HSE06-D3(BJ)//r2SCAN+rVV10 with a CCSD(T) cluster correction predicts that the etch step (*O)3Si(OCH3) + HF(g) + HF(g) → (*O)3SiF + CH3OH(g) + HF(g) (HF replacing OCH3, with a second HF as the proton's relay) on α-cristobalite SiO2(101) with a surface OCH3 density of 4.9 nm⁻² (lateral cell size: 1.63 nm²) (remark: r2SCAN+rVV10 missed its lab check on barriers) has a forward barrier from the adsorbed state of 1.12 eV, a transition-state energy relative to the separated reactants of 0.27 eV, a reverse barrier height measured from the adsorbed product state of 1.54 eV and an overall E_a (max. rise from any state to a later one, incl. desorption) of 1.12 eV.
HSE06 on r2SCAN geometries predicts that a Zn atom (bonded to 4 O at 1.95 to 1.98 Å) in amorphous multicomponent oxide with In, Ga and Zn cations in a mole ratio of 5:1:6 (pristine structure from quench run 6) (remark: such values missed their lab check; a learned potential made the glass) has a ⁶⁷Zn C_Q of 8.1 MHz.
PW6B95-D3(BJ)//ωB97X-D3(BJ) predicts that the entrance-channel complex of the gas-phase RhCl(CO)2 + CH3SH → Rh(CH3S)(CO)2 + HCl protolysis (calculated as a singlet) (remark: not checked against measurements) has a H_rel (298 K, separated reactants as zero) of -128.3 kJ mol⁻¹.
DD-PBE0 on HSE06 geometries predicts that the complex formed by a substitutional Pt impurity and a substitutional Sn impurity (Pt_{Si}–Sn_{Si}) in Si (charge -1, spin 1/2, about C1 symmetry, nucleus: Pt with 3 Si at 2.31 Å and 1 Sn at 2.56 Å, part of the defect and with the most spin) (remark: transition-metal guests' couplings missed their lab check; sensitive to the k-mesh; much of the isotropic part may be the PAW potential's error; rough, as it's sensitive to the k-mesh; the orbital term is left out, and may be large) has an A_iso(¹⁹⁵Pt) of -183 MHz.
r2SCAN gives Be on W's site in amorphous WSi2 (mean over sites) (remark: a learned potential made the glass) an on-site magnetic moment of Be of 0 Bohr magnetons and a nearest-neighbor distance of Be of 2.29 angstrom.
LC-ωPBE-D3(BJ)/SMD//B3LYP-D4 with no outer waters gives the aqueous conversion of [Ru(C2H3O2)(OH)3(H2O)2] (octahedral, triplet, ligand bound by 1 carboxyl O) to [Ru(C2H3O2)(OH)3(H2O)2] (octahedral, singlet, ligand bound by 1 carboxyl O) (ligand, in any protonation state: acetate) (remark: not checked against measurements) a ΔG° at 25 °C of 27.2 kJ mol⁻¹.
ωB97X-D3(BJ) predicts that the gas-phase protolysis Pt(CH3)3Cp + HBr → Pt(CH3)2CpBr + CH4 has a bond length r(Pt–C) (reactant 1, reacting bond) of 2.05 angstrom, a Mayer bond order of the reacting Pt-C bond in the first reactant of 0.94, a Hirshfeld charge of Pt in the first reactant of 0.49 e, a length of the reacting H–Br bond in the second reactant of 1.42 angstrom and a Mayer's bond order for the reacting hydrogen-bromine bond in the second-listed reactant of 0.99.
r2SCAN+rVV10 predicts that an adsorbed W monomer on a pseudomorphic Cu double layer on Ir(111) (remark: the adatom is metastable, as it's lower once it enters or rearranges the surface; it's partly embedded in the top layer; functionals disagree on its spin; the added element's arrangement is assumed) has a ΔE for adatom–surface atom exchange of -1.519 eV.
HSE06-D3(BJ)//r2SCAN+rVV10 predicts that the reaction Ti(acnac)2* + Hacnac(g) → Ti(acnac)3* + H* (on O) (acnac = 4-iminopent-2-en-2-olate) at a top Ti atom (originally bonded to 5 O) on clean rutile TiO2(110) surface (in-plane supercell area: 1.15 nm2) (remark: not checked against measurements; a state may be metastable; crowded by its periodic images; sensitive to the slab's thickness) has a reaction energy ΔE for taking up the ligand of -0.67 eV.
RPBE on r2SCAN geometries gives vacancy-assisted Mg migration in CW2 in P-31m, trigonal (at a W lattice site with a paired W vacancy, rich limits bounded by the pure elements or by spontaneously forming vacancies, no competing compounds included) (remark: the same calculation in r2SCAN missed its lab check; diffusion in real samples may be far faster) an activation energy for diffusion including vacancy formation in the tungsten-rich limit of 4.50 eV and an activation energy for diffusion including vacancy formation in the carbon-rich limit of 4.45 eV.
HSE06 on r2SCAN geometries predicts that a Zn atom (bonded to 4 O; 3.05 Å from the defect) at interstitial H (charge +1; as a hydroxyl; nearest metals Zn at 2.4 Å, Zn at 2.4 Å, Zn at 2.5 Å, Zn at 2.8 Å and Zn at 2.8 Å) in amorphous indium-zinc oxide (1:5 In:Zn) (remark: such values missed their lab check; a learned potential made the glass) has a ⁶⁷Zn C_Q of 29.6 MHz.
transition-state theory on RPBE//r2SCAN+rVV10 predicts that the etch step (*N)3Si(NH2) + HF(g) + H2O(g) → (*N)3SiF + H2O(g) + NH3(g) (HF replacing NH2, with H2O as the proton's relay) on (10-10) surface of β-Si3N4 terminated by NH2 (4.5 nm⁻²) and NH (4.5 nm⁻²) (lateral cell size: 1.32 nm²) (remark: r2SCAN+rVV10 missed its lab check on barriers; a proton is already shared or passed in the adsorbed state; this method's largest rise lies between other states) has a log₁₀[k(25 °C)/s⁻¹] for reaction from the adsorbed complex of -0.8, a log₁₀[k(250 °C)/s⁻¹] for reaction from the adsorbed complex of 5.6 and a log₁₀[k(600 °C)/s⁻¹] for reaction from the adsorbed complex of 9.1.
r2SCAN ΔSCF on r2SCAN+rVV10 geometries predicts that a C atom (bonded to 3 H and N; one of 8 alike) of intact adsorbed Sn(NMe2)4 on bare Cu(111) (coverage 0.67 per nm²) (remark: not checked against measurements; partly dissociated, with a bond stretched by over 18%; at best metastable, as a reacted form is lower; a charge-transfer final state, so the main line may lie higher) has a work-function-corrected C 1s binding energy shift (adsorbate-free surface Φ added) from C bonded to 3 H and N in tetrakis(dimethylamido)tin(IV) vapour of -0.94 eV and a final-state (screening) part of the C 1s shift (relative to C bonded to 3 H and N in gaseous Sn(NMe2)4, after adding the adsorbate-free surface's work function) of -1.56 eV.
r2SCAN gives an O atom (bonded to 2 In and 2 Zn; 3.37 Å from the defect) at an O vacancy holding one H (charge +1; as H on metal; the missing O was bonded to 2 In and 2 Zn; nearest metals In at 1.9 Å, Zn at 2.0 Å, Zn at 2.2 Å, In at 3.0 Å and Ga at 3.0 Å) in amorphous multicomponent oxide with In, Ga and Zn cations in a mole ratio of 1:1:4 (remark: such values missed their lab check; a learned potential made the glass) a C_Q (e²qQ/h) of ¹⁷O of 2.44 MHz and an EFG tensor asymmetry of 0.42.
r2SCAN on r2SCAN+rVV10 geometries gives intact adsorbed Mo(CO)6 on bare Ta(110) surface (adsorbed at a surface density of 0.81 × 10¹⁴ per cm²) a Φ (with adsorbate) of 5.07 eV.
rev-vdW-DF2 gives the formation of AlH(CH3)* and CH3* from AlH(CH3)2* on the Al-terminated (100) face of RuAl precoated with aluminum at 14.9 at./nm² (periodic surface cell of 1.07 square nanometres) (remark: this method puts whole depositions too far uphill; the layer is metastable) a ΔE_r (each adsorbed species calculated separately) of -0.09 eV.
r2SCAN gives substitutional Pb solute at the (221)[1-10] Σ9 symmetric tilt grain boundary of fcc Al (one Pb atom per 0.48 nm² of GB area, tension normal to the GB at 0 K, lateral lattice parameters fixed, 80-site bicrystal, minimum width 5.6 Å, GB spacing 14 Å) (remark: not checked against measurements) a last normal stress before it first gives way of 1.5 GPa.
HSE06 ΔSCF on r2SCAN+rVV10 geometries gives an N atom (bonded to 2 C and Zr; one of 3 alike) of intact adsorbed Zr(NMe2)4 on amorphous Al2O3 with 7.2 OH per nm² (coverage 0.45 per nm²) (remark: not checked against measurements; one small patch, and a learned potential made the glass; the surface is metastable, as it has a lower form; at best metastable, as a reacted form is lower) a N 1s core-level shift relative to N bonded to 2 C and Zr in gas-phase Zr(NMe2)4 of 0.06 eV.
r2SCAN gives an O atom (bonded to 1 In, 2 Ga and 1 Zn; 2.99 Å from the defect) at an O vacancy with one H 2.9 Å away (charge -1; as H on metal; the missing O was bonded to 1 Ga and 2 Zn; the metals nearest to the vacant site are Ga at 1.5 Å, Zn at 1.7 Å, Zn at 1.8 Å, Zn at 2.7 Å and Ga at 3.3 Å) in amorphous multicomponent oxide with In, Ga and Zn cations in a mole ratio of 1:3:6 (remark: not checked against measurements; a learned potential made the glass; metals trap two of the electrons, and in HSE06 such forms are almost never as stable as charge +1; without the cell's charged background, about 0.2 eV higher per unit of positive charge; with the core hole its sign may differ) an initial-state O 1s binding energy relative to the average for oxygen in the defect-free film of 0.14 eV and an initial-state O 1s core-level binding energy shift relative to the same atom in the defect-free structure of -0.17 eV.
HISS predicts that O interstitial in 3:2:1 (In:Ga:Zn) amorphous In-Ga-Zn oxide (at a site where it rests at charge 0 as a peroxide ion, with O bonded to Ga at 1.89 Å, Ga at 2.06 Å, and O bonded to Ga at 2.08 Å, In at 2.15 Å, In at 2.34 Å) (remark: a learned potential made the glass; not checked against measurements, and a related check on crystals missed; a single hole may be bound too weakly; one site in one model) has an E_CBM - E(-1/-2) of 1.87 eV and an E(-1/-2) - E_VBM of 1.63 eV.
HISS + one-dimensional multiphonon theory with HSE06 coupling predicts that Si on the Sn site (Si_{Sn}) in rutile O2Sn (total spin moment of 1 μB in the +1 charge state and 0 μB in the 0 charge state) (remark: the carrier changes its orbital on the way; other routes probably dominate; such values missed their lab check badly, and real capture can be far faster) has a direct multiphonon-emission cross section for conduction-band electron capture at 300 K, q = +1 of 2.3e-22 cm².
r2SCAN+rVV10 gives Cl2 adsorbed on bare AlN(10-10) (coverage 1.08 per nm², intact) (remark: not checked against measurements; at best metastable, as a reacted form is lower in r2SCAN+rVV10) an adsorbate binding energy E_b (more negative = stronger binding) of -1.28 eV.
PBEsol (partly with r2SCAN force constants) + T-matrix and Boltzmann transport gives Li on C's site in 3C-SiC in F-43m (charge +1, 2 unpaired electrons, Li relaxed off the site, like an interstitial beside a vacancy, no free-carrier scattering) (remark: the same calculation in r2SCAN missed its lab check on dopants that give free carriers; the defect's scattering is probably a little low; leaves out scattering by the defect's spin or reorientation; may not be converged in the phonon mesh; rough, as it's largely extrapolated to long waves; from a small supercell, whose images affect the defect strongly; rough, as an atom is too loosely held to be harmonic; sensitive to a small gap between the defect's levels) a phononic thermal conductivity at 300 K with 1 × 10²¹ defects per cubic centimetre of 13.8 W/m-K.
r2SCAN gives V_O–Cl complex near the a-HfO2/a-SiO2 interface (d_int = 2.7 Å (in a-HfO2, from interface #1)) (remark: one site in one model; a metastable level in HSE06; the glass itself may hold the carrier; the same calculation in HSE06 missed its lab check) a thermodynamic transition level ε(-1/-2) relative to the valence band maximum of amorphous HfO2 of 4.16 eV and a thermodynamic transition level ε(-2/-3) relative to the valence band maximum of amorphous HfO2 of 4.30 eV.